DFT results

With RPBE, we obtain for Sn_Ga in GaAl2N3 (No. 156) (1/4 substitution) (remark: doubtful) a total spin moment ms of the cell of 0.487 μB and a maximum atom-resolved spin moment of 0.064 μB.

With DFT (PBE), we obtain for a (11-20)-cut slab of GeTe (thickness ~13 Å, Cd replacing the outermost Ge atoms) an E_vac − E_VBM of 4.7 eV.

Calculations on SnPb3S4 (No. 221) with r2SCAN meta-GGA (remark: doubtful: the cell and its end members may not have kept one structure) yield a PbS–SnS mixing energy (Fm-3m endmembers as reference) of 5.894 meV per atom.

Calculations on Sb4SSe2Te3 (Cm) with HSEsol (remark: doubtful: the step to a band edge, which was taken from another method's bands, may not hold here) yield a theoretical Eg of 0.3 eV.

With PBEsol0, we obtain for In2GaAlSb4 (Cm) a theoretical Eg of 1.3 eV.

With WC, we obtain for v_Cs^× in Cs2O (No. 166) (supercell size: 36 atoms, chemical potential limit: O-rich) (remark: doubtful: it includes the strain energy of another functional's geometry) a ΔEf of 0.5 eV.

With PBE+rVV10L, we obtain for HfCo2 (Fd-3m) a density of states N(E) averaged over approximately EF ± 0.4 eV of 1.292 states/eV per atom, a spin polarisation of the electronic states near the Fermi level of -11.40 % and a maximum atom-resolved spin moment of 0.243 μB.

Calculations on the (010) surface of Mg2CdO3 (Immm) (6.7 Å film) with DFT (PBEsol) yield an E_vac − E_VBM of 5.1 eV.

With DFT (PBEsol), we obtain for L12 Fe3Pd(1 1 1) surface (No. 221) (8.5 Å thin film) a vacuum work function of 4.9 eV.

Calculations on Mo4ReS10 (Cm) with r2SCAN meta-GGA (remark: doubtful) yield a density of states N(E) averaged over approximately EF ± 0.4 eV of 0.282 states/eV per atom.

Calculations on the (100) surface of La2Cu2Cd (Cmmm) (8.7 Å film) with DFT (PBE) yield a density of states N(E) averaged over approximately EF ± 0.2 eV of 1.039 states/eV per atom.

Calculations on v_O^× (site 3 of 3) in MgZn2O3 (No. 36) (pure-element reservoirs, 24-atom supercell) with PBE+D3(BJ) (remark: doubtful: it includes the strain energy of another functional's geometry) yield a ΔEf of 4.9 eV.

With r2SCAN meta-GGA, we obtain for Cu_i^× in Al3BN4 (No. 36) (pure-element reservoirs, 32-atom supercell) a ΔEf of 6.6 eV.

With DFT (PBEsol), we obtain for RbKRe4As4 (No. 12) a theoretical Eg of 0.0 eV.

Calculations on a two-dimensional crystal of NbS2 (No. 164) (3-layer) with vdW-DF yield a cleavage energy Ecl of 0.4 J/m².

Calculations on ScCu3(1 0 0) surface (No. 139) (5.9 Å thin film) with DFT-LDA yield a vacuum work function of 4.1 eV.

Calculations on ordered In0.5Ga0.5As(0 1 0) surface (No. 8) (4.2 Å thin film) with DFT (PBE) yield an average distance from each atom to its closest neighbor of 2.496 Å, a vertical distance between the film's topmost and bottommost nuclei of 2.873 Å and a smallest interatomic separation of 2.441 Å.

With SevenNet-0 (machine-learned potential), we obtain for Y3InP2N2 (No. 123) a θD from elastic constants of 396.5 K.

Calculations on C_N (next to 3 Ga and 1 In) in In3Ga2AlN6 (No. 8) (1/18 substitution) with DFT (PBE) (remark: doubtful: the moment doesn't fit the electron count, so bands are partly filled on this k-mesh) yield a total spin moment ms of the cell of 0.858 μB and a maximum atom-resolved spin moment of 0.239 μB.

Calculations on Zr2PtZn (No. 99) with DFT (PBEsol) yield a density of states N(E) averaged over approximately EF ± 0.2 eV of 0.606 states/eV per atom.

With PBEsol+D3, we obtain for Li_i^× in CdI2-type MgBr2 (No. 164) (27-atom supercell at -0.5% equibiaxial strain parallel to (0001), Br-rich growth conditions) (remark: doubtful: it includes the strain energy of another functional's geometry) a ΔEf of 1.2 eV.

Calculations on the (11-20) surface of AlB2N3 (P3m1) (5.5 Å film) with DFT (PBEsol) yield an average distance from each atom to its closest neighbor of 1.502 Å, a vertical distance between the film's topmost and bottommost nuclei of 4.862 Å and a smallest interatomic separation of 1.422 Å.

With DFT (PBE), we obtain for ScInAl2N4 (No. 6) a K0 of 155 GPa.

With r2SCAN meta-GGA, we obtain for Sn2Si3CGe4(0 1 0) surface (No. 44) (4.0 Å thin film) a vacuum work function of 4.5 eV.